According to r2SCAN with half a core hole, an O atom (neighbours Zn at 1.96 Å (which has 4 O), In at 2.15 Å (5 O), In at 2.15 Å (4 O), Zn at 2.21 Å (5 O); 2.2 Å from the defect) at an O vacancy (charge +2; the missing O was bonded to 1 In and 3 Zn; nearest metals Zn at 2.0 Å, Zn at 2.1 Å, Zn at 2.5 Å, In at 2.8 Å and In at 2.9 Å) in amorphous indium zinc oxide with an atomic In:Zn ratio of 1:2 (1 eV broadening, energy scale calibrated to ZnO's measured peak) (remark: such values missed their lab check; a learned potential made the glass; includes a lasting rearrangement of the glass) has a leading-edge position of the O K-edge XAS at σ$_{abs}$ = 0.25 Mb of 531.17 eV, an O K-edge absorption centroid position in the 528–548 eV window of 538.50 eV, a photon energy of the 1st of 3 absorption maxima at the oxygen K edge of 533.5 eV, an energy position of oxygen K-edge XANES peak 2 of 3 of 537.3 eV and an energy of the 3rd of 3 absorption maxima at the oxygen K edge of 543.3 eV.

At the r2SCAN with a full core hole level, an O atom (of a hydroxyl; neighbours Zn at 2.06 Å (which has 4 O), In at 2.23 Å (6 O), In at 2.28 Å (5 O); H at 0.982 Å; 0.98 Å from the defect) at interstitial H (charge +1; as a hydroxyl; nearest metals In at 2.4 Å, Zn at 2.5 Å, In at 2.6 Å, Zn at 2.9 Å and In at 3.2 Å) in amorphous indium zinc oxide with an atomic In:Zn ratio of 5:1 (1 eV broadening, energy scale calibrated to ZnO's measured peak) (remark: such values missed their lab check; a learned potential made the glass) shows a leading-edge position of the O K-edge XAS at σ$_{abs}$ = 0.25 Mb of 533.34 eV, an O K-edge absorption centroid position in the 528–548 eV window of 539.37 eV, a photon energy of the 1st of 2 absorption maxima at the oxygen K edge of 536.1 eV and an energy position of oxygen K-edge XANES peak 2 of 2 of 545.7 eV.

At the r2SCAN with a full core hole level, an O atom (neighbours In at 2.08 Å (which has 5 O), In at 2.09 Å (6 O), In at 2.12 Å (5 O)) in reduced-density amorphous InGaZnO$_4$ (ρ = 4.75 g cm⁻³) (defect-free, quenched sample 6, 1 eV broadening, energy scale calibrated to ZnO's measured peak) (remark: such values missed their lab check; a learned potential made the glass) shows a leading-edge position of the O K-edge XAS at σ$_{abs}$ = 0.25 Mb of 531.06 eV, an O K-edge absorption centroid position in the 528–548 eV window of 538.04 eV, a photon energy of the 1st of 2 absorption maxima at the oxygen K edge of 532.5 eV and an energy position of oxygen K-edge XANES peak 2 of 2 of 537.8 eV.

According to r2SCAN with a full core hole, an O atom (of a hydroxyl; neighbours Zn at 2.00 Å (which has 4 O), In at 2.18 Å (6 O), In at 2.26 Å (6 O); H at 1.011 Å; 1.01 Å from the defect) at interstitial H (charge +1; as a hydroxyl; nearest metals Zn at 2.3 Å, In at 2.6 Å, In at 2.7 Å, In at 2.8 Å and In at 2.8 Å) in amorphous indium zinc oxide with an atomic In:Zn ratio of 2:1 (1 eV broadening, energy scale calibrated to ZnO's measured peak) (remark: such values missed their lab check; a learned potential made the glass) has a leading-edge position of the O K-edge XAS at σ$_{abs}$ = 0.25 Mb of 533.53 eV, an O K-edge absorption centroid position in the 528–548 eV window of 539.60 eV, a photon energy of the 1st of 2 absorption maxima at the oxygen K edge of 536.1 eV and an energy position of oxygen K-edge XANES peak 2 of 2 of 540.1 eV.